crystal; case; functional; remark; result
the reaction cyclo[C(O)CCHCHCCCH2CH2]* → CHCHCC(O)CH2CH2CC* on Ir(100); -; r²SCAN+rVV10//rev-vdW-DF2; not checked against measurements; ΔrE for separately adsorbed species -0.87 eV
bare Ge(111), with adatoms and rest atoms (2×2); etch step ClF3(g) → ClF (near the surface, with no covalent bond to it) + 2 F (each on 1 Ge) (ClF3 breaking its Cl-F bond), 1.66 nm² supercell; r²SCAN+rVV10; not checked against measurements; ΔE_rxn from isolated reactants to product -5.75 eV
the reaction COOH* → CO2* + H* on Rh(100); -; optB88-vdW//rev-vdW-DF2; not checked against measurements; ΔrE for separately adsorbed species 0.09 eV
Langmuir–Hinshelwood reaction between Al(N(CH3)2)2* and RuCl4* yielding Al(N(CH3)2)2Cl* and RuCl3* on the Al/Ru-terminated RuAl(110) slab; -; RPBE//rev-vdW-DF2; this method puts whole depositions too far uphill; ΔrE for separately adsorbed species -0.12 eV